1. LaCr₂SiGeC (space group P4mm): DFT-HSE06 (remark: doubtful: the cell and its end members may not have kept one structure) enthalpy of mixing ΔH_mix from the P4/mmm end members LaCr₂Si₂C and LaCr₂Ge₂C -85.19 meV per atom